DFT results

ErTi$_{2}$Ga$_{4}$ [I4/mmm] by PBE => shear modulus 59 GPa, Young's modulus 147 GPa
spinel cadmium indium oxide [Fd-3m] by r2SCAN+rVV10 => shear modulus 46 GPa, Young's modulus 126 GPa
YNi$_{2}$B$_{2}$ [I4/mmm] by r2SCAN => shear modulus 93.8 GPa, Young's modulus 226 GPa
Eu$_{2}$Ga$_{3}$Ge [P-6m2] by r2SCAN => shear modulus 42 GPa, Young's modulus 100 GPa
LuBiO$_{4}$ [C2/c] by PBE => shear modulus 51 GPa, Young's modulus 135 GPa
TaRu [P4/mmm] by PBE => shear modulus 73 GPa, Young's modulus 200 GPa; vs measured: Young's modulus 250 GPa (L1_0)
NaNi$_{3}$CoO$_{8}$ [P-3m1] by r2SCAN+rVV10 => shear modulus 53 GPa, Young's modulus 133 GPa
Gd$_{2}$CuAuGe$_{2}$ [Cm] by r2SCAN => shear modulus 47 GPa, Young's modulus 120 GPa
TlVMo$_{3}$S$_{8}$ [P6$_{3}$/mmc] by r2SCAN+rVV10 => shear modulus 27 GPa, Young's modulus 67 GPa
TaWB [Cmcm] by PBE => shear modulus 179.6 GPa, Young's modulus 448 GPa
anti-CdI2-type dititanium monoxide by PBE => shear modulus 106 GPa, Young's modulus 267 GPa
YPdZnSi2 [I-4m2] by r2SCAN => shear modulus 70.4 GPa, Young's modulus 177 GPa
In$_{5}$P$_{3}$Te$_{3}$ [Pmm2] by r2SCAN+rVV10 => shear modulus 23.3 GPa, Young's modulus 60 GPa
α-MnS [Fm-3m] by PBE => shear modulus 41 GPa, Young's modulus 105 GPa
ScNi$_{3}$B$_{2}$ [P6/mmm] by r2SCAN => shear modulus 115.2 GPa, Young's modulus 294 GPa
ZrVF$_{6}$ [Fm-3m] by PBE => shear modulus 34 GPa, Young's modulus 89 GPa
BeO (beryllium monoxide) [Fm-3m] by r2SCAN => shear modulus 159 GPa, Young's modulus 397 GPa; vs measured: BeO (P63mc): shear modulus 161.8 GPa (polycrystal, 298 K); BeO (phase not stated): Young's modulus 345 GPa (substrate ceramic with traces of glass)
W$_{2}$Ni$_{2}$BeSi [Cmcm] by r2SCAN => shear modulus 172.9 GPa, Young's modulus 430 GPa
Rb$_{4}$BaU$_{3}$O$_{12}$ [R-3m] by r2SCAN+rVV10 => shear modulus 39 GPa, Young's modulus 102 GPa
VIr$_{3}$ [I4/mmm] by PBE => shear modulus 193.8 GPa, Young's modulus 483 GPa
Hf$_{2}$Si$_{2}$AsTe [P4/nmm], NM calculation by r2SCAN => shear modulus 70 GPa, Young's modulus 171 GPa
OsIr [Pmma] by PBE => shear modulus 183 GPa, Young's modulus 473 GPa
DyB₂O₄Cl [P1̄, #2] by r2SCAN+rVV10 => shear modulus 42.6 GPa
Ba$_{3}$ZnON$_{2}$ [P4/mmm] by r2SCAN => shear modulus 30 GPa, Young's modulus 77 GPa
MnBO3 [R-3] by r2SCAN+U => shear modulus 82 GPa, Young's modulus 210 GPa
OsBe [Pm-3m] by PBE => shear modulus 131 GPa, Young's modulus 337 GPa
VCrNi$_{4}$Be$_{2}$ [P4/mmm] by r2SCAN => shear modulus 120 GPa, Young's modulus 297 GPa
MgMnF$_{6}$ [Fm-3m] by PBE => shear modulus 38 GPa, Young's modulus 98 GPa
ZrSi$_{2}$ (zirconium disilicide) [Fddd] by PBE => shear modulus 96 GPa, Young's modulus 231 GPa; vs measured: ZrSi2 (orthorhombic, Cmcm): Young's modulus 270 GPa
Ba$_{4}$Mo$_{13}$O$_{14}$N$_{7}$ [R-3m] by r2SCAN => shear modulus 111 GPa, Young's modulus 283 GPa
EuMgAu [Pnma] by PBE => shear modulus 19 GPa, Young's modulus 50 GPa
TbAuCd [P-62m] by PBE => shear modulus 25 GPa, Young's modulus 67 GPa